Au$_2$SnSb(11-20) in #166, thickness t = 6.1 Å
functional: DFT-HSE06
WF: 4.70 eV

TaWMoP$_3$ in #187, substitutional Zr impurity at the Ta site (Zr$_{Ta}$) (site 1 of 2), substituted fraction x = 1/6
functional: DFT-r2SCAN
substitutional energy: -0.70 eV

Ta$_3$Si$_5$C$_8$ in #6, neutral Ta vacancy (V$_{Ta}$) (site 2 of 3), 32-site supercell
functional: DFT-PBEsol
near-Fermi-level density of states (DOS, window half-width ≈ 0.4 eV): 0.218 states/eV per atom

La$_8$As$_3$Se$_5$ in #166, neutral Se vacancy (V$_{Se}$) (site 1 of 3), 32-atom host supercell, chemical potentials taken from the elemental phases
functional: DFT-PBEsol
formation energy: 4.74 eV

zircon-type YbVO$_4$
functional: SOGGA
remark: 4f levels left out; 4f moments left out
max. atomic spin moment m$_s$: 0.000 μ_B

HfZnGa$_2$ in #123
functional: PET-OMat-S (machine-learned potential)
compression modulus: 99 GPa

BaIn2Sb in P4mm
functional: HSE12s
near-Fermi-level density of states (DOS, window half-width ≈ 0.4 eV): 0.243 states/eV per atom

Sc4Rh2CoPd in R-3m
functional: DFT-PBEsol
elastic stiffness c33: 216.4 GPa
elastic stiffness c44: 28.47 GPa
Poisson's ratio (Hill): 0.397
polycrystalline longitudinal sound velocity: 5.054 km/s
polycrystalline transverse sound velocity: 2.085 km/s
θ$_D$ from the mean sound velocity: 278.3 K

Sn$_3$S$_4$Se$_2$ in #156
functional: HSE06+D3(BJ)
ΔH$_f$: -0.55 eV/atom

NbNi$_2$(100) in #63, thickness t = 7.8 Å
functional: DFT-PBEsol
near-Fermi-level density of states (DOS, window half-width ≈ 0.2 eV): 1.093 states/eV per atom

SbGaSe$_2$Te, substitutional As impurity at the Se site (As$_{Se}$) (2-fold site) in a sheet, substituted fraction x = 1/8
functional: DFT-r2SCAN
remark: doubtful: the cells may differ in a second way, such as a distortion that only some of them made, so their differences needn't come from the stated change
WF: 5.69 eV

rosiaite-type MnSb$_2$O$_6$(11-20), thickness t = 10.4 Å
functional: DFT-HSE06
max. atomic spin moment m$_s$: 4.480 μ_B

La9AlSn2 in P4/mmm, Pb substituting for Sn, 1 in 4
functional: DFT-r2SCAN
substitutional energy: 0.25 eV

NiCu3 in P4/mmm, (110) surface, 5.3 Å film
functional: DFT-HSE06
near-Fermi-level density of states (DOS, window half-width ≈ 0.2 eV): 0.355 states/eV per atom

akimotoite (MgSiO$_3$), substitutional Pt impurity at the Mg site (Pt$_{Mg}$), substituted fraction x = 1/8
functional: DFT-HSE06
substitutional energy: 7.88 eV

ordered Zr$_{0.25}$Ti$_{0.75}$PtSi in #6, neutral Ti vacancy (V$_{Ti}$) (site 2 of 3), 24-site supercell
functional: DFT-PBEsol
near-Fermi-level density of states (DOS, window half-width ≈ 0.4 eV): 0.552 states/eV per atom